Computed values

r2SCAN predicts that CuAlO2(213) (No. 122) has a surface energy γ of 1.28 J m-2.
r2SCAN+U gives NiMoO4 (No. 63) a bulk modulus B_0 of 75 GPa.